DFT results

* O1 S1 Sb2 Se1 in #12, electrons as charge carriers: HSE06 + spin-orbit coupling Seebeck coefficient at 600 K and a carrier concentration of 1e+18 cm⁻³ -572 μV/K, Seebeck coefficient at 600 K and a carrier concentration of 1e+19 cm⁻³ -376 μV/K, Seebeck coefficient at 600 K and a carrier concentration of 1e+20 cm⁻³ -188 μV/K, Seebeck coefficient at 600 K and a carrier concentration of 1e+21 cm⁻³ -37 μV/K
* Cs1 H1 O5 Si2 in #62, electrons as charge carriers: HSE06 + spin-orbit coupling Seebeck coefficient at 600 K and a carrier concentration of 1e+18 cm⁻³ -493 μV/K, Seebeck coefficient at 600 K and a carrier concentration of 1e+19 cm⁻³ -298 μV/K, Seebeck coefficient at 600 K and a carrier concentration of 1e+20 cm⁻³ -126 μV/K
* Ba1 C1 F2 O3 Zn1 in #176, electrons as charge carriers: HSE06 + spin-orbit coupling Seebeck coefficient at 600 K and a carrier concentration of 1e+18 cm⁻³ -500 μV/K, Seebeck coefficient at 600 K and a carrier concentration of 1e+19 cm⁻³ -304 μV/K, Seebeck coefficient at 600 K and a carrier concentration of 1e+20 cm⁻³ -131 μV/K, Seebeck coefficient at 600 K and a carrier concentration of 1e+21 cm⁻³ -57 μV/K
* Ag1 Cs2 S4 Ta1 in #70, valence-band holes: HSE06 + spin-orbit coupling Seebeck coefficient at 600 K and a carrier concentration of 1e+18 cm⁻³ 748 μV/K, Seebeck coefficient at 600 K and a carrier concentration of 1e+19 cm⁻³ 550 μV/K, Seebeck coefficient at 600 K and a carrier concentration of 1e+20 cm⁻³ 352 μV/K, Seebeck coefficient at 600 K and a carrier concentration of 1e+21 cm⁻³ 158 μV/K
* scandium molybdate in #60, valence-band holes: HSE (remark: The holes are so heavy that they may hop rather than move in bands, which the calculation assumes) Seebeck coefficient at 600 K and a carrier concentration of 1e+18 cm⁻³ 795 μV/K, Seebeck coefficient at 600 K and a carrier concentration of 1e+19 cm⁻³ 596 μV/K, Seebeck coefficient at 600 K and a carrier concentration of 1e+20 cm⁻³ 399 μV/K, Seebeck coefficient at 600 K and a carrier concentration of 1e+21 cm⁻³ 205 μV/K
* CsSi(P2O7)F in P21, holes: HSE06 + spin-orbit coupling (remark: The holes are so heavy that they may hop rather than move in bands, which the calculation assumes) Seebeck coefficient at 600 K and a carrier concentration of 1e+18 cm⁻³ 792 μV/K, Seebeck coefficient at 600 K and a carrier concentration of 1e+19 cm⁻³ 594 μV/K, Seebeck coefficient at 600 K and a carrier concentration of 1e+20 cm⁻³ 395 μV/K, Seebeck coefficient at 600 K and a carrier concentration of 1e+21 cm⁻³ 193 μV/K
* sodium hexachlororhodate(III) in #163, electrons as charge carriers: HSE06 + spin-orbit coupling Seebeck coefficient at 600 K and a carrier concentration of 1e+18 cm⁻³ -758 μV/K, Seebeck coefficient at 600 K and a carrier concentration of 1e+19 cm⁻³ -559 μV/K, Seebeck coefficient at 600 K and a carrier concentration of 1e+20 cm⁻³ -361 μV/K, Seebeck coefficient at 600 K and a carrier concentration of 1e+21 cm⁻³ -163 μV/K
* As3 Br1 Hg2 in #15, valence-band holes: HSE06 + spin-orbit coupling Seebeck coefficient at 600 K and a carrier concentration of 1e+18 cm⁻³ 639 μV/K, Seebeck coefficient at 600 K and a carrier concentration of 1e+19 cm⁻³ 441 μV/K, Seebeck coefficient at 600 K and a carrier concentration of 1e+20 cm⁻³ 254 μV/K, Seebeck coefficient at 600 K and a carrier concentration of 1e+21 cm⁻³ 117 μV/K
* As4 Cd1 Ga4 S1 in #160, electrons as charge carriers: HSE06 + spin-orbit coupling Seebeck coefficient at 600 K and a carrier concentration of 1e+18 cm⁻³ -258 μV/K, Seebeck coefficient at 600 K and a carrier concentration of 1e+19 cm⁻³ -103 μV/K
* spinel CdSc2S4, valence-band holes: r²SCAN + spin-orbit coupling Seebeck coefficient at 600 K and a carrier concentration of 1e+18 cm⁻³ 673 μV/K, Seebeck coefficient at 600 K and a carrier concentration of 1e+19 cm⁻³ 476 μV/K, Seebeck coefficient at 600 K and a carrier concentration of 1e+20 cm⁻³ 283 μV/K, Seebeck coefficient at 600 K and a carrier concentration of 1e+21 cm⁻³ 116 μV/K
* johachidolite (CaAlB3O7), valence-band holes: HSE06 + spin-orbit coupling Seebeck coefficient at 600 K and a carrier concentration of 1e+18 cm⁻³ 800 μV/K, Seebeck coefficient at 600 K and a carrier concentration of 1e+19 cm⁻³ 602 μV/K, Seebeck coefficient at 600 K and a carrier concentration of 1e+20 cm⁻³ 404 μV/K, Seebeck coefficient at 600 K and a carrier concentration of 1e+21 cm⁻³ 204 μV/K
* ordered CaHf0.5Ti0.5O3 in #14, electrons as charge carriers: r²SCAN + spin-orbit coupling Seebeck coefficient at 600 K and a carrier concentration of 1e+18 cm⁻³ -752 μV/K, Seebeck coefficient at 600 K and a carrier concentration of 1e+19 cm⁻³ -554 μV/K, Seebeck coefficient at 600 K and a carrier concentration of 1e+20 cm⁻³ -359 μV/K, Seebeck coefficient at 600 K and a carrier concentration of 1e+21 cm⁻³ -177 μV/K
* Mg2 O1 S1 in #59, valence-band holes: r²SCAN + spin-orbit coupling Seebeck coefficient at 600 K and a carrier concentration of 1e+18 cm⁻³ 674 μV/K, Seebeck coefficient at 600 K and a carrier concentration of 1e+19 cm⁻³ 476 μV/K, Seebeck coefficient at 600 K and a carrier concentration of 1e+20 cm⁻³ 278 μV/K, Seebeck coefficient at 600 K and a carrier concentration of 1e+21 cm⁻³ 88 μV/K
* double perovskite Ca2AlTaO6, valence-band holes: HSE06 + spin-orbit coupling Seebeck coefficient at 600 K and a carrier concentration of 1e+18 cm⁻³ 859 μV/K, Seebeck coefficient at 600 K and a carrier concentration of 1e+19 cm⁻³ 660 μV/K, Seebeck coefficient at 600 K and a carrier concentration of 1e+20 cm⁻³ 462 μV/K, Seebeck coefficient at 600 K and a carrier concentration of 1e+21 cm⁻³ 267 μV/K
* B3 Ge1 in #74, electrons as charge carriers: HSE06 + spin-orbit coupling Seebeck coefficient at 600 K and a carrier concentration of 1e+18 cm⁻³ -618 μV/K, Seebeck coefficient at 600 K and a carrier concentration of 1e+19 cm⁻³ -420 μV/K, Seebeck coefficient at 600 K and a carrier concentration of 1e+20 cm⁻³ -226 μV/K, Seebeck coefficient at 600 K and a carrier concentration of 1e+21 cm⁻³ -58 μV/K
* SrCa4O5 in C2/m, holes: r²SCAN + spin-orbit coupling Seebeck coefficient at 600 K and a carrier concentration of 1e+18 cm⁻³ 761 μV/K, Seebeck coefficient at 600 K and a carrier concentration of 1e+19 cm⁻³ 563 μV/K, Seebeck coefficient at 600 K and a carrier concentration of 1e+20 cm⁻³ 366 μV/K, Seebeck coefficient at 600 K and a carrier concentration of 1e+21 cm⁻³ 183 μV/K
* BiO(NO3) in Aem2, electrons: r²SCAN + spin-orbit coupling Seebeck coefficient at 600 K and a carrier concentration of 1e+18 cm⁻³ -692 μV/K, Seebeck coefficient at 600 K and a carrier concentration of 1e+19 cm⁻³ -494 μV/K, Seebeck coefficient at 600 K and a carrier concentration of 1e+20 cm⁻³ -296 μV/K, Seebeck coefficient at 600 K and a carrier concentration of 1e+21 cm⁻³ -105 μV/K
* Ho1 Li1 S2 in #166, valence-band holes: HSE Seebeck coefficient at 600 K and a carrier concentration of 1e+18 cm⁻³ 653 μV/K, Seebeck coefficient at 600 K and a carrier concentration of 1e+19 cm⁻³ 455 μV/K, Seebeck coefficient at 600 K and a carrier concentration of 1e+20 cm⁻³ 260 μV/K, Seebeck coefficient at 600 K and a carrier concentration of 1e+21 cm⁻³ 109 μV/K
* Cd2SeS in P3m1, electrons: HSE06 + spin-orbit coupling Seebeck coefficient at 600 K and a carrier concentration of 1e+18 cm⁻³ -339 μV/K, Seebeck coefficient at 600 K and a carrier concentration of 1e+19 cm⁻³ -158 μV/K, Seebeck coefficient at 600 K and a carrier concentration of 1e+20 cm⁻³ -48 μV/K
* monoclinic cobalt diantimonide in #14, valence-band holes: HSE06 + spin-orbit coupling Seebeck coefficient at 600 K and a carrier concentration of 1e+18 cm⁻³ 6 μV/K, Seebeck coefficient at 600 K and a carrier concentration of 1e+19 cm⁻³ 7 μV/K, Seebeck coefficient at 600 K and a carrier concentration of 1e+20 cm⁻³ 18 μV/K, Seebeck coefficient at 600 K and a carrier concentration of 1e+21 cm⁻³ 44 μV/K
* ordered LiTa0.75Nb0.25O3 in #146, electrons as charge carriers: r²SCAN + spin-orbit coupling Seebeck coefficient at 600 K and a carrier concentration of 1e+18 cm⁻³ -778 μV/K, Seebeck coefficient at 600 K and a carrier concentration of 1e+19 cm⁻³ -580 μV/K, Seebeck coefficient at 600 K and a carrier concentration of 1e+20 cm⁻³ -382 μV/K, Seebeck coefficient at 600 K and a carrier concentration of 1e+21 cm⁻³ -185 μV/K
* fluorapatite (calcium fluoride phosphate), electrons as charge carriers: HSE06 + spin-orbit coupling Seebeck coefficient at 600 K and a carrier concentration of 1e+18 cm⁻³ -496 μV/K, Seebeck coefficient at 600 K and a carrier concentration of 1e+19 cm⁻³ -301 μV/K, Seebeck coefficient at 600 K and a carrier concentration of 1e+20 cm⁻³ -126 μV/K
* calcium molybdate in #141, valence-band holes: r²SCAN + spin-orbit coupling (remark: The holes are so heavy that they may hop rather than move in bands, which the calculation assumes) Seebeck coefficient at 600 K and a carrier concentration of 1e+18 cm⁻³ 872 μV/K, Seebeck coefficient at 600 K and a carrier concentration of 1e+19 cm⁻³ 673 μV/K, Seebeck coefficient at 600 K and a carrier concentration of 1e+20 cm⁻³ 475 μV/K, Seebeck coefficient at 600 K and a carrier concentration of 1e+21 cm⁻³ 279 μV/K
* CdGeO3 ilmenite in R-3, holes: r²SCAN + spin-orbit coupling Seebeck coefficient at 600 K and a carrier concentration of 1e+18 cm⁻³ 881 μV/K, Seebeck coefficient at 600 K and a carrier concentration of 1e+19 cm⁻³ 683 μV/K, Seebeck coefficient at 600 K and a carrier concentration of 1e+20 cm⁻³ 485 μV/K, Seebeck coefficient at 600 K and a carrier concentration of 1e+21 cm⁻³ 288 μV/K
* CaC2-III in C2/m, electrons: HSE06 + spin-orbit coupling Seebeck coefficient at 600 K and a carrier concentration of 1e+18 cm⁻³ -575 μV/K, Seebeck coefficient at 600 K and a carrier concentration of 1e+19 cm⁻³ -378 μV/K, Seebeck coefficient at 600 K and a carrier concentration of 1e+20 cm⁻³ -190 μV/K, Seebeck coefficient at 600 K and a carrier concentration of 1e+21 cm⁻³ -58 μV/K
* ordered BaTe0.75Se0.25 in #65, electrons as charge carriers: HSE06 + spin-orbit coupling Seebeck coefficient at 600 K and a carrier concentration of 1e+18 cm⁻³ -578 μV/K, Seebeck coefficient at 600 K and a carrier concentration of 1e+19 cm⁻³ -380 μV/K, Seebeck coefficient at 600 K and a carrier concentration of 1e+20 cm⁻³ -192 μV/K, Seebeck coefficient at 600 K and a carrier concentration of 1e+21 cm⁻³ -60 μV/K
* ZnTa2O6 in Imm2, holes: r²SCAN + spin-orbit coupling Seebeck coefficient at 600 K and a carrier concentration of 1e+18 cm⁻³ 737 μV/K, Seebeck coefficient at 600 K and a carrier concentration of 1e+19 cm⁻³ 539 μV/K, Seebeck coefficient at 600 K and a carrier concentration of 1e+20 cm⁻³ 342 μV/K, Seebeck coefficient at 600 K and a carrier concentration of 1e+21 cm⁻³ 152 μV/K
* olivine lithium magnesium phosphate, electrons as charge carriers: r²SCAN + spin-orbit coupling Seebeck coefficient at 600 K and a carrier concentration of 1e+18 cm⁻³ -498 μV/K, Seebeck coefficient at 600 K and a carrier concentration of 1e+19 cm⁻³ -302 μV/K, Seebeck coefficient at 600 K and a carrier concentration of 1e+20 cm⁻³ -127 μV/K
* Bi1 Cu1 S1 in #1, electrons as charge carriers: r²SCAN + spin-orbit coupling (remark: The undoped crystal's own electrons and holes change the coefficient by 10 μV/K or more up to 10²⁰ per cm³ at 300 K, up to 10²¹ at 600 K and up to 10²¹ at 900 K, and the second set's often at heavier doping and lower temperature too. Those values, of which some even have their sign reversed, hang on the overlap, and on giving electrons and holes the same relaxation time. r2SCAN can close a real gap. HSE06 gives these bands no gap) Seebeck coefficient at 600 K and a carrier concentration of 1e+18 cm⁻³ 2 μV/K, Seebeck coefficient at 600 K and a carrier concentration of 1e+19 cm⁻³ 1 μV/K, Seebeck coefficient at 600 K and a carrier concentration of 1e+20 cm⁻³ -2 μV/K, Seebeck coefficient at 600 K and a carrier concentration of 1e+21 cm⁻³ -35 μV/K
* O1 Sb2 Sr2 Zn2 in #194, electrons as charge carriers: r²SCAN + spin-orbit coupling (remark: The undoped crystal's own electrons and holes change the coefficient by 10 μV/K or more up to 10¹⁸ per cm³ at 900 K, and the second set's often at heavier doping and lower temperature too. Those values hang on the gap, and on giving electrons and holes the same relaxation time. r2SCAN usually makes a gap too narrow. HSE06 gives these bands a gap of 0.94 eV) Seebeck coefficient at 600 K and a carrier concentration of 1e+18 cm⁻³ -570 μV/K, Seebeck coefficient at 600 K and a carrier concentration of 1e+19 cm⁻³ -374 μV/K, Seebeck coefficient at 600 K and a carrier concentration of 1e+20 cm⁻³ -186 μV/K, Seebeck coefficient at 600 K and a carrier concentration of 1e+21 cm⁻³ -53 μV/K
* Ba3 S2 Se1 in #164, valence-band holes: r²SCAN + spin-orbit coupling Seebeck coefficient at 600 K and a carrier concentration of 1e+18 cm⁻³ 701 μV/K, Seebeck coefficient at 600 K and a carrier concentration of 1e+19 cm⁻³ 503 μV/K, Seebeck coefficient at 600 K and a carrier concentration of 1e+20 cm⁻³ 312 μV/K, Seebeck coefficient at 600 K and a carrier concentration of 1e+21 cm⁻³ 150 μV/K
* BaMo2TeO9 in P21, holes: r²SCAN + spin-orbit coupling (remark: The holes are so heavy that they may hop rather than move in bands, which the calculation assumes) Seebeck coefficient at 600 K and a carrier concentration of 1e+18 cm⁻³ 775 μV/K, Seebeck coefficient at 600 K and a carrier concentration of 1e+19 cm⁻³ 577 μV/K, Seebeck coefficient at 600 K and a carrier concentration of 1e+20 cm⁻³ 378 μV/K, Seebeck coefficient at 600 K and a carrier concentration of 1e+21 cm⁻³ 180 μV/K